Computed values

formula; symmetry; system; theory; result
TiF₂; Pnma; -; DFT (r2SCAN); "shear modulus 10 GPa; Young's modulus 28 GPa"
CaRh3Ga2; P6/mmm; (30-31) surface; DFT (r2SCAN); surface energy 1.56 J/m2
MoBe₃N₄; Pmn2₁; -; r²SCANh; "calculated least direct gap 3.72 eV; calculated band gap with spin-orbit coupling 3.53 eV; density 4.23 g/cm³; energy above competing phases 67 meV/atom"
Hf₂Si₂SbAs(001); Pmma; slab: large; RPBE; "adsorption energy of H by RPBE -0.02 eV; adsorption energy of OH by RPBE 0.46 eV; adsorption energy of H less that of OH by RPBE -0.48 eV"
Ta₂S₃(101̄); P2₁/m; -; DFT (r2SCAN); work function 4.56 eV
Al₁₂Cd₄BaSe₉S₁₂; Cm; -; r²SCAN+rVV10; "density 3.65 g/cm³; energy above competing phases 37 meV/atom; cohesive energy 4.11 eV/atom"
Sr2RuO5; Pnma; -; DFT (r2SCAN); volume 13.3 Å³/atom
Zr3Ge2Sb4; Pmm2; -; DFT (r2SCAN); calculated band gap 0.00 eV
MgCaS₂; Fd3̄m; -; r²SCAN+rVV10; calculated band gap 3.10 eV
ordered MgTe₀.₂Se₀.₈; R3m; -; HSE06+D3; energy of formation -1.38 eV/atom
Sn₃Cu₃Li₅Na; P3m1; -; r²SCAN, with faces that a learned potential relaxed and DFT didn't; formation energy of a 5 nm particle, from slabs that a learned potential relaxed and DFT didn't -0.200 eV per atom
Nb₄CuC₃Bi; P3m1; -; DFT (r2SCAN); "density 8.83 g/cm³; energy above competing phases 159 meV/atom; cohesive energy 6.45 eV/atom; states at Fermi level 0.59 per eV per atom"